DFT results

compound, symmetry, system, measured, functional, remark, result
3R-MoSSe, -, -, -, DFT-LDA, -, directionally averaged hole effective mass (harmonic mean) 0.786 m0; arithmetic mean of the Voigt and Reuss shear moduli 41.98 GPa; isotropic Young's modulus in the Voigt–Reuss–Hill (VRH) scheme 102.7 GPa; elastic modulus C11 222.2 GPa; elastic modulus C12 56.13 GPa; elastic modulus C13 19.83 GPa
MgZnO2, P3m1, 3 + 3 superlattice, -, DFT (PBE), -, directionally averaged hole effective mass (harmonic mean) 0.887 m0
Sn2GeSiO8, Pm, -, -, DFT (PBEsol), -, directionally averaged hole effective mass (harmonic mean) 1.510 m0
Li₃PS₄, I4̄2m, -, -, mBJ, doubtful, directionally averaged hole effective mass (harmonic mean) 1.797 m0
ordered W₀.₅Mo₀.₅SeS, P6̄m2, 4 + 4 superlattice, -, DFT-LDA, -, directionally averaged hole effective mass (harmonic mean) 0.768 m0
ordered AlAs₀.₅P₀.₅, P3m1, 4 + 4 superlattice, -, DFT (PBE), -, directionally averaged hole effective mass (harmonic mean) 0.374 m0
ordered Rb₂K₀.₅Na₀.₅AuO, P4/mmm, 1 + 1 superlattice, -, DFT (PBEsol), -, directionally averaged hole effective mass (harmonic mean) 1.449 m0; arithmetic mean of the Voigt and Reuss shear moduli 11.62 GPa; isotropic Young's modulus in the Voigt–Reuss–Hill (VRH) scheme 29.20 GPa; elastic modulus C11 42.33 GPa; elastic modulus C12 6.08 GPa; elastic modulus C13 8.92 GPa
Ga₃SbPAs, Pmm2, 1 + 1 superlattice, -, PBEsol+D3(BJ), -, directionally averaged hole effective mass (harmonic mean) 0.088 m0
PbFCl-type BaFBr, -, -, -, PBE+SOC, doubtful, directionally averaged hole effective mass (harmonic mean) 1.152 m0
ordered Zr₀.₅Ti₀.₅Cl₄, P2, 1 + 1 superlattice, -, vdW-DF-cx, doubtful, directionally averaged hole effective mass (harmonic mean) 1.878 m0
chalcopyrite ZnGeP2, I-42d, -, "hole mass = 0.5 m_e (260 to 430 K, transport)", DFT (PBEsol), -, directionally averaged hole effective mass (harmonic mean) 0.184 m0
SrSeS, Cmme, 2 + 2 superlattice, -, DFT (PBEsol), -, directionally averaged hole effective mass (harmonic mean) 0.849 m0
NaAsSe₂, Cm, -, -, DFT (PBEsol), doubtful, directionally averaged hole effective mass (harmonic mean) 0.208 m0
ordered AgAl₀.₅In₀.₅Te₂, I4̄, 1 + 1 superlattice, -, r2SCAN meta-GGA, -, directionally averaged hole effective mass (harmonic mean) 0.259 m0
MoTeSe, R3m, -, -, LAK, -, directionally averaged hole effective mass (harmonic mean) 0.966 m0
ScLiSe₂, P6̄m2, -, -, DFT (PBE), -, directionally averaged hole effective mass (harmonic mean) 0.594 m0
ZnPbO₂, P4mm, -, -, rev-vdW-DF2, doubtful, directionally averaged hole effective mass (harmonic mean) 0.870 m0
CdMgZn2Se4, P3m1, -, -, revPBE, -, directionally averaged hole effective mass (harmonic mean) 0.353 m0
AgNaTe, P4/nmm, -, -, MS2, -, directionally averaged hole effective mass (harmonic mean) 0.242 m0
2H-GaCuO₂, -, -, -, DFT (PBEsol), doubtful, directionally averaged hole effective mass (harmonic mean) 3.482 m0
MgCdCl4, C2/m, -, -, PBE+D3, doubtful, directionally averaged hole effective mass (harmonic mean) 1.453 m0
ordered Mo₀.₅W₀.₅S₀.₅Se₁.₅, P3m1, 1 + 1 superlattice, -, r2SCAN+rVV10, -, directionally averaged hole effective mass (harmonic mean) 0.769 m0
K4Cl2IBr, P2/m, 1 + 1 superlattice, -, r2SCAN meta-GGA, doubtful, directionally averaged hole effective mass (harmonic mean) 1.343 m0
Sn₂LaNaO₆, P4/mmm, -, -, DFT-LDA, doubtful, directionally averaged hole effective mass (harmonic mean) 2.200 m0
PbTlI₃, Cmcm, -, -, r2SCAN meta-GGA, doubtful, directionally averaged hole effective mass (harmonic mean) 0.758 m0
Ga₃Al₃P₂As₄, P4̄m2, 1 + 1 superlattice, -, DFT (PBE), -, directionally averaged hole effective mass (harmonic mean) 0.182 m0
ordered Ba₀.₅Sr₀.₅TiO₃, Pmma, 2 + 2 superlattice, -, GLLB-SC, doubtful, directionally averaged hole effective mass (harmonic mean) 1.346 m0
ordered Ga₀.₅Al₀.₅As, P3m1, -, -, DFT (PBE), -, directionally averaged hole effective mass (harmonic mean) 0.171 m0
AlGaInScO₆, R3, 2 + 2 superlattice, -, WC, doubtful, directionally averaged hole effective mass (harmonic mean) 3.178 m0
Mo2S2TeSe, R3m, 2 + 2 superlattice, -, PBE+D3(BJ), doubtful: the gap is so narrow that the bands may be inverted, directionally averaged hole effective mass (harmonic mean) 0.981 m0
BaSrO4, Amm2, 1 + 1 superlattice, -, DFT (PBEsol), doubtful, directionally averaged hole effective mass (harmonic mean) 2.117 m0
wurtzite ZnTe, -, -, ZnTe (F-43m): hole mass = 0.6 m_e (300 K), DFT (PBEsol), -, directionally averaged hole effective mass (harmonic mean) 0.198 m0